Computed values

| Formula | Symmetry | System | Theory | Remark | Result |
|---|---|---|---|---|---|
| Ta3Nb2CrC6 | P3m1 | neutral Ta-on-Nb antisite (site 2 of 2), 48-atom cell | HSE12 | - | average DOS within approximately ±0.4 eV of the Fermi level 0.227 states/eV per atom; spin polarization near EF -12.51 %; net spin magnetic moment per cell 9.525 μ_B; largest local magnetic moment (spin contribution) 2.551 μ_B |
| AuCuSn2 | R-3 | - | DFT-LDA | - | average DOS within approximately ±0.4 eV of the Fermi level 0.346 states/eV per atom |
| Cu3Au-type TaIr3 | - | Ag substitutional on Ir, 1 in 24 | MS-PBEl | - | average DOS within approximately ±0.4 eV of the Fermi level 0.390 states/eV per atom |
| MgAu2Sn | P4/mmm | In substitutional on Au, 1 in 16 | SCAN | - | average DOS within approximately ±0.4 eV of the Fermi level 0.306 states/eV per atom |
| Fe3Pd4Ni | I4/mmm | - | HSE06 hybrid DFT | - | average DOS within approximately ±0.4 eV of the Fermi level 0.341 states/eV per atom; spin polarization near EF -43.40 %; largest local magnetic moment (spin contribution) 3.649 μ_B |
| Ti2WAl | P4/mmm | Zn substitutional on Al, 1 in 8 | vdW-DF3-opt1 | - | average DOS within approximately ±0.4 eV of the Fermi level 0.711 states/eV per atom |
| Hf2ZrC2N | P3m1 | B substituting for C (next to 6 Hf), 25% B | DFT (PBEsol) | - | average DOS within approximately ±0.4 eV of the Fermi level 0.240 states/eV per atom |
| RhBiS2 | R-3m | Mn substitutional on Rh, 25% Mn | PBEsol+SOC | - | average DOS within approximately ±0.4 eV of the Fermi level 0.339 states/eV per atom; largest local magnetic moment (spin contribution) 3.345 μ_B; maximum absolute local orbital moment 0.004 μ_B |
| Ba3Fe2O5Te | P4/mmm | neutral O vacancy (site 1 of 2), 33-atom cell | r2SCAN meta-GGA | not the ground state | average DOS within approximately ±0.4 eV of the Fermi level 0.272 states/eV per atom; spin polarization near EF -38.20 %; net spin magnetic moment per cell 25.25 μ_B; largest local magnetic moment (spin contribution) 3.692 μ_B |
| Sc4TiAs5 | I4/m | - | DFT (PBEsol) | - | average DOS within approximately ±0.4 eV of the Fermi level 0.336 states/eV per atom |
| Ca2CuO3 (dicalcium cuprate) | Immm | Sr substitutional on Ca, 1 in 10 | optB88-vdW | - | average DOS within approximately ±0.4 eV of the Fermi level 0.129 states/eV per atom |
| Fe3Co4NiB4 | Cm | Ru substituting for Fe (next to 4 B, 5 Co, 3 Fe and 3 Ni), 1 in 9 | DFT (PBEsol) | - | average DOS within approximately ±0.4 eV of the Fermi level 0.908 states/eV per atom; spin polarization near EF -39.59 %; net spin magnetic moment per cell 27.71 μ_B; largest local magnetic moment (spin contribution) 2.013 μ_B |
| YFeSi | P4/nmm | - | r2SCAN meta-GGA | - | average DOS within approximately ±0.4 eV of the Fermi level 0.767 states/eV per atom |
| Pt6CuSb | P4/mmm | Co substitutional on Pt (next to 4 Cu and 8 Pt), 1 in 24 | HSE06 hybrid DFT | - | average DOS within approximately ±0.4 eV of the Fermi level 0.435 states/eV per atom; spin polarization near EF 3.48 %; largest local magnetic moment (spin contribution) 2.522 μ_B |
| AgCu4Al3 | P3m1 | - | r2SCAN+SOC | - | average DOS within approximately ±0.4 eV of the Fermi level 0.275 states/eV per atom |
| Zr5InPb3 | P6_3/mcm | Zn substitutional on In, 1 in 4 | r2SCAN+rVV10 | - | average DOS within approximately ±0.4 eV of the Fermi level 0.639 states/eV per atom |
| Au3Ag7Al | P3 | neutral Ag vacancy (next to 9 Ag and 3 Au), 33-atom cell | r2SCAN meta-GGA | - | average DOS within approximately ±0.4 eV of the Fermi level 0.268 states/eV per atom |
| CrB-type yttrium monosilicide | - | Ge substitutional on Si, 1 in 16 | HSE06 hybrid DFT | - | average DOS within approximately ±0.4 eV of the Fermi level 0.415 states/eV per atom |
| NiCo2O4 (nickel cobaltite) | I4_1/amd | neutral Ni vacancy, 28-atom cell | r2SCAN meta-GGA | - | average DOS within approximately ±0.4 eV of the Fermi level 0.347 states/eV per atom; spin polarization near EF -64.20 %; net spin magnetic moment per cell 8 μ_B; largest local magnetic moment (spin contribution) 1.686 μ_B |
| FeRh2Al3 | P4/mmm | - | r2SCAN meta-GGA | - | average DOS within approximately ±0.4 eV of the Fermi level 0.459 states/eV per atom |
| In2Sb3GaTe9 | Cm | - | r2SCAN+D3(BJ) | - | average DOS within approximately ±0.4 eV of the Fermi level 0.161 states/eV per atom |
| Hf3NbAl2C2 | P3m1 | Zn substitutional on Al (next to 6 Al, 3 Hf and 3 Nb), 1 in 8 | HSE06 hybrid DFT | - | average DOS within approximately ±0.4 eV of the Fermi level 0.288 states/eV per atom |
| Y2Pt6P | C2/m | neutral native Pt interstitial, 36-atom cell | r2SCAN meta-GGA | - | average DOS within approximately ±0.4 eV of the Fermi level 0.367 states/eV per atom |
| Zr5AgSn3 | P6_3/mcm | Al substitutional on Ag, 1 in 4 | OFR2 | - | average DOS within approximately ±0.4 eV of the Fermi level 0.720 states/eV per atom |